DFT results

DFT-PBE predicts that Na2Be5As4 (Cm) has a theoretical density of 3.54 g/cm3, an E_hull (compound itself excluded from the hull) of 53 meV atom⁻¹ and a cohesive energy (E_coh) of 3.19 eV atom⁻¹.

r2SCAN+U predicts that VYNaO4 (P-421m, no. 113) has a theoretical density of 4.45 g/cm3 and an E_hull (compound itself excluded from the hull) of 24 meV atom⁻¹.

DFT-r2SCAN gives Mo3SiO8 (P3m1) a theoretical density of 6.25 g/cm3, an E_hull (compound itself excluded from the hull) of 130 meV atom⁻¹ and a cohesive energy (E_coh) of 5.90 eV atom⁻¹.

DFT-r2SCAN gives CoMnB (Ima2, no. 46) a theoretical density of 7.47 g/cm3, a cohesive energy (E_coh) of 5.01 eV atom⁻¹ and a DOS at EF of 0.409 per eV per atom.